amorphous SiO2 with 4.1 OH per nm², band of the bend of OH bonded to Si (mixed with the Si-O stretch of OH bonded to Si; motion of the slab's own bonds; the 3rd highest in wavenumber of 3 such; 2 modes per cell) at the reacting site before the step O-H* + SiMe3(OMe) → O-SiMe2(OMe)* + CH4, 1.5 nm² cell by r2SCAN+rVV10 (remark: not checked against measurements; one small patch, and a learned potential made the glass) => infrared intensity (per cell, field normal to the surface) 83 km/mol
adsorbate-free Si(001)-(2x1), band of the antisymmetric Si-H stretch of SiH2 bonded to C and Si (one mode per cell) at the reacting site after the step Si2H6(g) → Si2H5* + H* (at the two atoms of one dimer (bare Si and bare C)), supercell cross-section 2.4 nm² by DFT (PBEsol) (remark: not checked against measurements; the product may have lower forms) => infrared intensity (per cell, field normal to the surface) 0.3 km/mol